formula, symmetry, theory, remark, E_f [eV atom⁻¹]
Cu2CdGeSeS3, Cm, DFT-PBEsol, -, -0.41
NbAuAl, P-6m2, SevenNet-l3i5 (machine-learned potential), -, -0.30
HfRuGa, P-62m, DFT-PBEsol, -, -0.64
LaScZnIn, P42/mmc, PET-OMat-S (machine-learned potential), -, -0.29
HfCu2, I4/mmm, PET-OMat-S (machine-learned potential), -, -0.14
Pt5Au, P4/mmm, DFT-r2SCAN, -, 0.03
ZrPt8, I4/mmm, N12, doubtful: it includes the strain energy of another functional's geometry, -0.50
CaPd3Au2, P6/mmm, mBEEF, doubtful: it includes the strain energy of another functional's geometry, -0.55
SrCa3Pd4Cu2Ge6, Cm, DFT-PBEsol, -, -0.63
Mg2LaSnGe, I4mm, DFT-PBEsol, -, -0.54
LaAuZnAs2, P3m1, DFT-PBEsol, -, -0.69
W2Ru2Cu3Ni, Fmmm, DFT-r2SCAN, -, 0.23
Mg3La3PdIn2, P-62m, r2SCAN+SOC, doubtful: it includes the strain energy of another functional's geometry, -0.56
ZrCd3, Pm-3m, DFT (LDA), doubtful: it includes the strain energy of another functional's geometry, -0.14
lanthanum tantalate, I41/a, DFT-PBEsol, -, -3.31
Co4NiAl3, Cmmm, SOGGA11, doubtful: it includes the strain energy of another functional's geometry, -0.37